First-principles data

RPBE//r²SCAN+rVV10 predicts that the ligand transfer O* + SF4 → O-SF3* + F*, which hands F to a top Ni atom (originally bonded to 5 O) on bare NiO(100) (1.38 nm² cell) (remark: not checked against measurements) has an adsorption energy E_ads prior to reaction, with negative values for exothermic adsorption of 0.20 eV and a product energy with respect to the separated reactants of 0.16 eV.